Simulation summary

compound & symmetry & system & functional & remark & arsenic-75 quadrupolar coupling constant CQ [MHz] & atomic spin population (Voronoi partitioning) [electrons] \\
\hline
zinc-blende GaAs & F-43m & O on As's site next to a vacancy of Ga, charge 0, spin 1, about Cs symmetry, nucleus: As with 3 Ga at 2.44 to 2.47 Å, 3.61 Å from the atom with the most spin & r2SCAN on HSE06 geometries & - & 61.2 & 0.331 \\
α-quartz SiO2 & P3221 & complex formed by As on the Si site and Ge on the Si site, charge 0, spin 1/2, about C1 symmetry, nucleus: As with 4 O at 1.73 to 1.86 Å, part of the defect and with the most spin & DD-PBE0 on HSE06 geometries & this charge is never the stable one & -107 & 0.369 \\